Simulation summary

Task: estimate the PET-OMAD-S (machine-learned potential) result for TaNb3C4 (Pm-3m).
Answer: polycrystalline transverse sound velocity 3.793 km/s and Debye temperature derived from elastic moduli 566.2 K

Task: estimate the PBEsol result for rock-salt TiN (Fm-3m) (+2.4% uniaxial strain along [111], other dimensions held).
Answer: density of states within about 0.2 eV of the Fermi energy 0.415 states/eV per atom, average electron speed at the Fermi level 7.115 10⁵ m/s, isotropically averaged Drude plasma energy 7.731 eV, unscreened plasma energy in the basal plane 7.816 eV, bare c-axis plasma frequency ω_p,c 7.556 eV and ⟨ρλ⟩ (orientational average) 6.057 10⁻¹⁶ Ω m²
Experimentally, unstrained TiN (Fm-3m) has a plasma energy of 7 eV.